Calculated properties

Formula; Case; Theory; Remark; Result
adsorbate-free Si(111)-2×2 with adatoms; "reaction Si3H8(g) → SiH(SiH3)2* + H* (dissociative adsorption; SiH(SiH3)2 goes to the Si adatom and H to the Si rest atom) at an adatom and the nearest rest atom (bare Si and bare Si), 1.54 nm² supercell"; transition-state theory on rev-vdW-DF2//r2SCAN+rVV10; r2SCAN+rVV10 missed its lab check on barriers; "base-10 log of the elementary-step rate constant, in s⁻¹, from the adsorbed initial state at 800 °C 9.5; base-10 log of the elementary-step rate constant, in s⁻¹, from the adsorbed initial state at 1000 °C 9.9"
SiO₂(101) surface in the α-cristobalite phase with a silanol number of 4.9 OH/nm² (single silanols); etch step (*O)SiF(CH3)2 + HF(g) + H2O(g) → *OH + H2O(g) + SiF2(CH3)2(g) (HF breaking the last Si-O back bond, with H2O as the proton's relay), 1.63 nm² surface cell; transition-state theory on r2SCAN+rVV10; "this method missed its lab check on barriers; the products lie above the transition state"; "log base 10 of the per-second reaction rate constant of the adsorbed species at 25 °C -1.0; log base 10 of the per-second reaction rate constant of the adsorbed species at 250 °C 4.5; log base 10 of the per-second reaction rate constant of the adsorbed species at 600 °C 7.4"
β-Si3N4(0001) with 6.0 NH2 and 6.0 NH per nm²; reaction N-H* + Al2Me6 → N-Al2Me5* + CH4 (first ligand exchange), 1.50 nm² cell; transition-state theory on HSE06-D3(BJ)//r2SCAN+rVV10 with a ωB97M-V cluster correction; "r2SCAN+rVV10 missed its lab check on barriers; a lower path may exist"; "base-10 log of the elementary-step rate constant, in s⁻¹, from the adsorbed initial state at 100 °C -6.6; base-10 log of the elementary-step rate constant, in s⁻¹, from the adsorbed initial state at 200 °C -2.4; base-10 log of the elementary-step rate constant, in s⁻¹, from the adsorbed initial state at 300 °C 0.3; base-10 log of the elementary-step rate constant, in s⁻¹, from the adsorbed initial state at 400 °C 2.2"
Ge(110) surface with all other surface sites capped by H; "reaction GeCl3* + H* → GeCl2* + HCl(g) (elimination from an adsorbed fragment; the group's Cl leaves with the other site's H) at two bonded surface atoms (Ge-GeCl3 and Ge-H), 1.36 nm² surface cell"; transition-state theory on RPBE//r2SCAN+rVV10; not checked against measurements; "log10 of the rate constant in s⁻¹ at 300 °C 0.3; log10 of the rate constant in s⁻¹ at 400 °C 2.3; log10 of the rate constant in s⁻¹ at 500 °C 3.7"